cuprite (Cu2O)
functional: a fit to the RPA's screening (on r²SCAN's bands)
screening wavenumber: 1.34 Å⁻¹

Sb2F7 (P21/m)
functional: a fit to the RPA's screening (on r²SCAN's bands)
screening wavenumber: 1.32 Å⁻¹

Na2CdS2 (No. 72)
functional: a fit to the RPA's screening (on r²SCAN's bands)
screening wavenumber: 1.17 Å⁻¹

PbGeS2 (No. 26)
functional: a fit to the RPA's screening (on r²SCAN's bands)
screening wavenumber: 1.24 Å⁻¹

Cd2Si2As3P (C2)
functional: a fit to the RPA's screening (on r²SCAN's bands)
screening wavenumber: 1.21 Å⁻¹